Calculations on trigonal GaAl2N3 in P-3m1 (ε_[11-20] = +1%, uniaxial) with r²SCAN yield a unit-cell edge length a of 2.900 Å, a lattice parameter c of 7.102 Å, a density of 5.287 g/cm³, a mean nearest-neighbour distance of 2.030 Å, a minimum distance from Ga to its nearest neighbors of 2.078 Å and a d_max from Ga to its first coordination shell of 2.099 Å.
Calculations on tetragonal Mn2PtGe in P4/mmm with r²SCAN yield a unit-cell edge length a of 3.926 Å, a lattice parameter c of 3.866 Å, a density of 10.52 g/cm³ and a mean nearest-neighbour distance of 2.755 Å.